With hybrid DFT (HSE06), we obtain for substitutional Cl on the C site in B4C (space group Cm) (at the 2a Wyckoff position with 4 B nearest neighbours, average distance 1.56 Å) (remark: this charge state isn't settled) an off-centre displacement of the Cl atom at charge +3 of 0.30 Å and an off-centre displacement of the Cl atom at charge +2 of 0.30 Å.